Calculated properties

When orthorhombic HfFe2Al (Immm) is calculated with r2SCAN (remark: doubtful: the cells may be in different spin or electronic states, so their differences needn't come from the stated change), the volume is 13 A^3/atom.
When a (100) film of CaNiPN (about 7 Å thick (on the ordered crystal's own axes), with Pb for the outermost Ca) is calculated with WC, the work function φ is 3.4 eV.
We ran r2SCAN on the point defect P_{Te} in triclinic Sn3AsTe2 (P-1) (1-in-12 replacement) and found that its density of states N(E) averaged over approximately EF ± 0.4 eV is 0.429 states/eV per atom.
We ran r²SCAN+SOC on tetragonal BaZn2Si2(100) surface (I4/mmm) (slab thickness = 8.9 Å) and found that its density of states N(E) averaged over approximately EF ± 0.2 eV is 0.200 states/eV per atom.
We ran r2SCAN on the point defect Co_{Pd} (site 3 of 4) in trigonal Pt4Pd7Ni (P-3m1) (doped with 14.3% cobalt) and found that its density of states N(E) averaged over approximately EF ± 0.4 eV is 1.306 states/eV per atom, its spin polarization near the Fermi level is -30.40 %, its total spin magnetic moment of the cell is 5.824 μB and its largest local spin magnetic moment μ_spin is 2.120 μB.
We ran HSE06 on cubic K2NaCuF6 (Fm-3m) (remark: not the ground state) and found that its calculated band gap is 3.6 eV.
We ran OFR2 on CuAuLi8 (I41/a) and found that its density of states N(E) averaged over approximately EF ± 0.4 eV is 0.367 states/eV per atom.
We ran PBEsol on the point defect Zr_{Ni} in Ni2SiO4 spinel (1-in-16 replacement) and found that its total spin magnetic moment of the cell is 28 μB and its largest local spin magnetic moment μ_spin is 1.559 μB.
When the neutral point defect Sb_{Br} (site 2 of 3) in monoclinic Sr4SbBr5 (C2/m) (30-atom supercell, referenced to the pure elements) is calculated with r²SCAN+rVV10 (remark: doubtful: it includes the strain energy of another functional's geometry), the formation energy E_f is 4.1 eV.
When a sheet of monoclinic Cu2Sb2Se5 (C2/m) (1-layer slab) is calculated with rVV10, the energy of cleavage is 0.4 J m-2.
When the point defect Mg_{Zn} (site 1 of 2) in orthorhombic SrZn3 (Pmmn) (doped with 8.33% magnesium) is calculated with PBEsol, the density of states N(E) averaged over approximately EF ± 0.4 eV is 0.509 states/eV per atom.
When Ni substituting for Co (3-fold site) in Rb5Co2O4 (P-1) (1 in 8) is calculated with r2SCAN, the unit-cell edge length a is 6.991 Å, the unit-cell parameter b is 9.208 Å, the cell length c is 9.543 Å, the ⟨dNN⟩ (dopant site, 3-fold coordination) is 1.888 Å and the relative variation of the volume per atom is -0.256 %.
When ε-Ni3N(11-20) surface (slab thickness = 6.8 Å) is calculated with GAM, the density of states N(E) averaged over approximately EF ± 0.2 eV is 0.730 states/eV per atom.
We ran r2SCAN on a (010) film of TiVO4 (~8 Å thick ({100} of the parent tetragonal lattice)) (remark: doubtful) and found that its ionization potential is 4.8 eV.
We ran r2SCAN on tetragonal Mn4Co3Ni(100) surface (I4/mmm) (slab thickness = 4.0 Å) and found that its surface formation energy is 2.3 J m-2.
When hexagonal Hf3Co2Zn3(10-10) surface (P-62m) (slab thickness = 5.8 Å) is calculated with PBEsol, the work function φ is 3.9 eV.
When trigonal ScZr2N3 (P-3m1) is calculated with PBEsol (remark: without LO-TO splitting), the ω_max(Γ) is 542 cm⁻¹.
We ran HSE06 on cubic MnAl(110) surface (Pm-3m) (slab thickness = 14.4 Å) (remark: doubtful: it includes the strain energy of another functional's geometry) and found that its surface formation energy is 1.1 J m-2.
We ran r²SCAN+rVV10 on triclinic ReGe11N12O6 (P1) and found that its calculated widest band gap in the vicinity of the Fermi level is 2.164 eV and its calculated energy gap between occupied and unoccupied states is 0.699 eV.
We ran AM05 on stannite Cu2HgSnSe4 and found that its calculated energy gap between occupied and unoccupied states is 0.000 eV.
When the neutral point defect Vac_{La} (8-fold site) in triclinic La3InSn3 (P-1) (28-atom simulation cell) is calculated with HSE06, the density of states N(E) averaged over approximately EF ± 0.4 eV is 0.489 states/eV per atom.
When the neutral point defect Vac_{Bi} in rhombohedral Ag3GaBi3S8 (R-3m) (30-atom supercell, referenced to the pure elements) is calculated with LDA (remark: doubtful: it includes the strain energy of another functional's geometry), the formation energy E_f is 2.9 eV.
When the point defect Sc_{In} in hexagonal Ti2InN (P6_3/mmc) (1-in-8 replacement) is calculated with PBEsol, the density of states N(E) averaged over approximately EF ± 0.4 eV is 0.587 states/eV per atom.
When rhombohedral Y2Pt6P(10-11) surface (R-3m) (slab thickness = 14.0 Å) is calculated with PBEsol, the calculated band gap is 0.0 eV.
We ran HSE06 on the neutral point defect Vac_{Ca} (site 2 of 2) in monoclinic Ca2MnTaO6 (P2_1/m) (40-atom simulation cell) and found that its calculated widest band gap in the vicinity of the Fermi level is 0.517 eV, its calculated energy gap between occupied and unoccupied states is 0.000 eV, its total spin magnetic moment of the cell is 14 μB and its largest local spin magnetic moment μ_spin is 3.547 μB.
We ran SCAN+rVV10 on tetragonal CdHgZn2Te4 (I-4) and found that its volume is 31 A^3/atom.
We ran r2SCAN on a neutral S vacancy (next to 3 Al and 1 Ga) in a sheet of GaAlS3 (20-atom cell) (remark: doubtful) and found that its ionization potential is 6.4 eV.
When the point defect Zn_{Al} in trigonal Co2AlSi2 (P-3m1) (1-in-9 replacement) is calculated with r²SCAN+SOC, the density of states N(E) averaged over approximately EF ± 0.4 eV is 0.353 states/eV per atom.
We ran HSE06 on rhombohedral Ba2BiI(10-10) surface (R-3m) (slab thickness = 13.1 Å) (remark: doubtful: it includes the strain energy of another functional's geometry) and found that its surface formation energy is 0.6 J m-2.
When the point defect Cd_{Pd} (site 4 of 4) in tetragonal Nb2Pd9In (P4/mmm) (1-in-18 replacement) is calculated with r2SCAN, the density of states N(E) averaged over approximately EF ± 0.4 eV is 0.774 states/eV per atom.
When the neutral point defect Vac_{Sc} in monoclinic ScHfZr2N4 (P2/m) (32-atom simulation cell) is calculated with r2SCAN, the density of states N(E) averaged over approximately EF ± 0.4 eV is 0.248 states/eV per atom.
We ran r²SCAN+rVV10 on Sn2Sb2Te5 (P-3m1) and found that its unit-cell edge length a is 4.370 Å and its cell length c is 17.69 Å.